Calculated properties

At the r²SCAN ΔSCF on r²SCAN+rVV10 geometries level, a Br atom (bonded to Zr; one of 4 alike) of intact adsorbed ZrBr4 on low-cristobalite SiO2 (101) facet terminated by single silanols at 4.9/nm² (coverage 0.61 per nm²) (remark: not checked against measurements) shows a core-level Br 3d5/2 binding-energy shift (relative to Br bonded to Zr in gaseous ZrBr4) of -1.44 eV, an initial-state part of the Br 3d5/2 shift (relative to Br bonded to Zr in gaseous ZrBr4) of -0.68 eV and a final-state (screening) part of the Br 3d5/2 shift (relative to Br bonded to Zr in gaseous ZrBr4) of -0.76 eV.